First-principles data

Q: What does transition-state theory on ωB97M-V//r²SCAN+rVV10 give for the reaction NH2* + APTES → C9H22NO3Si* + NH3 (APTES = (3-aminopropyl)triethoxysilane) on a-Si3N4 surface bearing 4.3 NH2 groups and 4.3 NH groups per nm² (A = 1.16 nm², P = 10 Pa) (remark: r2SCAN+rVV10 missed its lab check on sticking probabilities; crowded by its periodic images; its edge-sharing tetrahedra may be unusually reactive; one patch of a glass that a learned potential made; the slab has a lower form; with estimated vibrations)?
A: The decadic logarithm of the rate coefficient in s⁻¹ for reaction out of the adsorbed state at 250 °C is -2.8.